DFT results

[PBEsol] Fe2CoNi [P4/mmm]: density of states within about 0.2 eV of the Fermi level = 1.187 states/eV per atom, mean Fermi velocity = 2.353 10⁵ m/s, spin polarisation near the Fermi level = -75.34 %, largest spin moment on one atom = 2.661 μB
[PBEsol+DMFT] VMn2Si [P4/mmm]: largest lasting moment of a d shell in the paramagnet = 0.400 μB, largest instantaneous moment of a d shell = 1.890 μB, mass enhancement of the quasiparticles = 1.496
[HSE06] iron diboride [Pmmn] (remark: doubtful: it includes the strain energy of another functional's geometry): formation energy = 0.19 eV per atom
[r2SCAN+SOC] NbPt3 [Pm-3m]: density of states within about 0.2 eV of the Fermi level = 1.301 states/eV per atom, mean Fermi velocity = 2.357 10⁵ m/s
[WC] V4Mo3Ru [P4/mmm]: density of states within about 0.2 eV of the Fermi level = 0.625 states/eV per atom
[r²SCAN] CoTl2 [Fddd]: formation energy = 0.35 eV per atom
[HSE06] PbFCl-type NdSF: largest spin moment on one atom = 2.839 μB
[PBEsol] RuCo7 [Pmmm]: formation energy = 0.09 eV per atom
[vdW-DF-cx] C6H6Cl6FeO9Ru2 [P-1]: calculated band gap = 0.29 eV
[r²SCAN] Sn5SiGe6 [P3m1], -1% biaxial strain in the (0001) plane: density of states within about 0.4 eV of the Fermi level = 0.059 states/eV per atom, energy relative to the unstrained cell = 2.643 meV/atom, mean in-plane stress, positive in tension = -1.409 GPa
[SOGGA] Cs2PdH6 [Fm-3m]: mean electron effective mass = 1.04 electron masses
[r²SCAN] In2ZnTe2 [P21/m]: formation energy = -0.25 eV per atom
[r²SCAN] Mo4GeC2As [P-6m2]: density = 8.637 g/cm³, mean distance to the nearest neighbour = 2.272 Å, lattice constant a = 3.181 Å, lattice constant c = 12.18 Å, mean distance from the Mo site to its 3 nearest neighbours = 2.135 Å
[PBEsol] Na2PdS2 [Cmc21]: lattice constant a = 3.536 Å, lattice constant b = 10.32 Å, lattice constant c = 10.81 Å, density = 3.645 g/cm³, mean distance to the nearest neighbour = 2.551 Å
[WC] NaSnBi [P63mc]: density of states within about 0.2 eV of the Fermi level = 0.135 states/eV per atom
[r2SCAN+rVV10] La4Bi3Te [P2/c]: volume = 35.7 Å³ per atom
[HSE06+D3] InSe [C2/m], +1% uniaxial strain along [100]: calculated band gap = 1.90 eV [experiment: unstrained InSe (γ): band gap = 1.25 eV (direct, bulk)]
[PET-MAD-S 1.6 (machine-learned potential)] Be8HfTa3 [Fmmm]: volume = 11.6 Å³ per atom
[PET-OMat-S (machine-learned potential)] Cu2PbSe2Te [Imm2]: volume = 26.5 Å³ per atom
[r²SCAN] Na3Ba3Sb2Bi [P-62m]: elastic constant C13 = 17.26 GPa, elastic constant C33 = 58.75 GPa, elastic constant C44 = 23.57 GPa, Poisson's ratio (Hill average) = 0.213, longitudinal speed of sound in a polycrystal = 3.357 km/s, transverse speed of sound in a polycrystal = 2.027 km/s
[mBEEF] Pt2Ni3Pb4 [P3m1], at 9 GPa: density of states within about 0.2 eV of the Fermi level = 0.456 states/eV per atom
[PET-OMAD-S (machine-learned potential)] Hf2BAs [Cmcm]: lowest optical phonon at the zone centre (negative if imaginary) = 59.26 cm⁻¹
[r2SCAN0] Cs2HfCl4Br2 [C2/m]: calculated band gap = 6.05 eV
[r²SCAN] Pb3HgSe4 [P1] (remark: doubtful): hole mass (harmonic mean over directions) = 0.180 m_e